Simulation summary

- MoF6 adsorbed on Si-terminated Mo3Si(110) precovered with 5.2 I per nm², 1.35 nm² cell: rev-vdW-DF2 (remark: this method missed its lab check on clean surfaces) binding energy to the surface (negative if bound) -1.62 eV, coverage-induced change in adsorption energy from the clean surface (positive if weaker) 0.35 eV
- aniline adsorbed on bare Ge(111), with adatoms and rest atoms (2×2), intact molecule, surface coverage 0.60 nm^-2: ωB97M-V//r2SCAN+rVV10 (remark: the same calculation in r2SCAN+rVV10 missed its lab check; a bond of the surface opens) ΔE_ads (negative means binding) -1.18 eV
- SiBrI₃(ads) on TiSi₂(021) (C49 structure, Si termination, a < c < b): RPBE//rev-vdW-DF2 (remark: the same calculation in rev-vdW-DF2 missed its lab check; some starts fell apart, so it may be short-lived) binding energy to the surface (negative if bound) 0.29 eV, E_f (vs. HBr(g), SiH₄(g), HI(g), H₂(g)) -2.11 eV
- (CH₃)₃CNH₂ on EtCp-precovered Ir(111) (1.9 EtCp/nm²), simulation cell of 1.61 nm² in the surface plane: r2SCAN+rVV10//rev-vdW-DF2 (remark: the same calculation in rev-vdW-DF2 missed its lab check on clean surfaces) binding energy to the surface (negative if bound) -1.53 eV
- NH₂/β-Si₃N₄(0001) with 6.0 Cl nm⁻² and 6.0 NH nm⁻², intact molecule, surface coverage 0.67 nm^-2: rev-vdW-DF2//r2SCAN+rVV10 (remark: not checked against measurements; at best metastable, as a reacted form is lower in r2SCAN+rVV10) ΔE_ads (negative means binding) -0.15 eV
- Si2Cl6 adsorbed on Si-terminated IrSi(011) (axes b < a < c) precovered with 19.1 Ir per nm², 1.57 nm² cell: rev-vdW-DF2 (remark: this method missed its lab check on clean surfaces; the surface itself rearranges) binding energy to the surface (negative if bound) -0.85 eV
- HI adsorbed on Al-terminated θ-CuAl2(001) precovered with 6.8 I per nm², 1.46 nm² cell: RPBE//rev-vdW-DF2 (remark: the same calculation in rev-vdW-DF2 missed its lab check on clean surfaces) binding energy to the surface (negative if bound) 0.09 eV
- CO on clean Nb(110), intact molecule, surface coverage 0.81 nm^-2: r2SCAN+rVV10 (remark: this method missed its lab check) ΔE_ads (negative means binding) -3.05 eV
- N₂H₄ precursor or reactant on a fluorinated monoclinic ZrO₂(-111) surface with 18.0 fluorine atoms per nm², intact molecule, surface coverage 0.75 nm^-2: rev-vdW-DF2//r2SCAN+rVV10 (remark: not checked against measurements; the surface is metastable, as it has a lower form; a bond of the surface opens) ΔE_ads (negative means binding) -1.33 eV
- WF6 adsorbed on a free monolayer of MoSe2, coverage 0.66 per nm², intact: r2SCAN+rVV10 (remark: not checked against measurements) ΔE_ads (negative means binding) -0.29 eV
- H₂ adsorbed on Si(111) with monolayer CH₃ termination of the top Si atoms, intact molecule, surface coverage 0.87 nm^-2: rev-vdW-DF2//r2SCAN+rVV10 (remark: not checked against measurements) ΔE_ads (negative means binding) -0.04 eV
- CO adsorbed at the bare (110) facet of IrO₂, intact molecule, surface coverage 0.83 nm^-2: vdW-DF2 (remark: the same calculation in r2SCAN+rVV10 missed its lab check; the thin slab distorts) ΔE_ads (negative means binding) -1.94 eV
- WF6 adsorbed on Si-terminated tetragonal WSi2(112) precovered with 3.2 N(CH3)2 per nm², 1.24 nm² cell: rev-vdW-DF2 (remark: this method missed its lab check on clean surfaces) binding energy to the surface (negative if bound) -1.00 eV, coverage-induced change in adsorption energy from the clean surface (positive if weaker) -0.03 eV
- HCHO on EtCp-precovered Ru(0001) (1.9 EtCp/nm²), simulation cell of 1.59 nm² in the surface plane: RPBE//rev-vdW-DF2 (remark: the same calculation in rev-vdW-DF2 missed its lab check on clean surfaces) binding energy to the surface (negative if bound) -0.25 eV
- CH3 adsorbed on Al-terminated γ-TiAl(110) precovered with 4.4 N(CH3)2 per nm², 1.37 nm² cell: RPBE//rev-vdW-DF2 (remark: the same calculation in rev-vdW-DF2 missed its lab check on clean surfaces) binding energy to the surface (negative if bound) -0.98 eV, coverage-induced change in adsorption energy from the clean surface (positive if weaker) 0.59 eV
- Si2H6 adsorbed on Si-terminated tetragonal MoSi2(112) precovered with 5.6 I per nm², 1.24 nm² cell: optB88-vdW//rev-vdW-DF2 (remark: the same calculation in rev-vdW-DF2 missed its lab check on clean surfaces; the surface itself rearranges; the search may have missed a lower arrangement of the layer) binding energy to the surface (negative if bound) -0.46 eV, coverage-induced change in adsorption energy from the clean surface (positive if weaker) 0.00 eV
- F atom on the mixed Al/Ir-terminated IrAl(110) surface carrying 15.6 extra Al per nm², simulation cell of 1.02 nm² in the surface plane: rev-vdW-DF2 (remark: this method missed its lab check on clean surfaces; the surface itself rearranges) binding energy to the surface (negative if bound) -5.53 eV, coverage-induced change in adsorption energy from the clean surface (positive if weaker) -1.01 eV
- Co(tmeda)Cl2 adsorbed on Si-terminated CoSi2(111) precovered with 6.1 I per nm², 1.49 nm² cell, tmeda: tetramethylethylenediamine: optB88-vdW//rev-vdW-DF2 (remark: the same calculation in rev-vdW-DF2 missed its lab check on clean surfaces; an adsorbed state may be short-lived) binding energy to the surface (negative if bound) -0.56 eV
- Mo(PhMe)2 adsorbed on Mo(110) precovered with 9.1 CO per nm², simulation cell of 1.75 nm² in the surface plane: rev-vdW-DF2 (remark: this method missed its lab check on clean surfaces) binding energy to the surface (negative if bound) -1.96 eV, coverage-induced change in adsorption energy from the clean surface (positive if weaker) 0.09 eV
- AlH₃* on Al-terminated NiAl(100): rev-vdW-DF2 (remark: this method missed its lab check) binding energy to the surface (negative if bound) -2.88 eV, energy of formation from Al(s) and H₂(g) -1.50 eV
- CH₃Br* on Si-terminated HfSi(210) (cell axes b < c < a): optB88-vdW//rev-vdW-DF2 (remark: the same calculation in rev-vdW-DF2 missed its lab check) binding energy to the surface (negative if bound) -0.90 eV, energy of formation from CH₄(g), HBr(g) and H₂(g) -0.17 eV
- RhCl(CO)₂ adsorbed on Rh(211) with an H precoverage of 11.2 nm⁻², simulation cell of 1.07 nm² in the surface plane: r2SCAN+rVV10//rev-vdW-DF2 (remark: the same calculation in rev-vdW-DF2 missed its lab check on clean surfaces; the slab's lower magnetic state isn't used) binding energy to the surface (negative if bound) -4.23 eV
- CO adsorbed on Al-terminated D023-ZrAl₃(110): rev-vdW-DF2 (remark: this method missed its lab check) binding energy to the surface (negative if bound) -1.08 eV, energy of formation from CH₄(g), H₂O(g) and H₂(g) 1.67 eV
- bis(cyclopentadienyl)ruthenium adsorbed on a bare Ag(111) slab, intact molecule, surface coverage 0.87 nm^-2: r2SCAN+rVV10 (remark: this method missed its lab check) ΔE_ads (negative means binding) -0.75 eV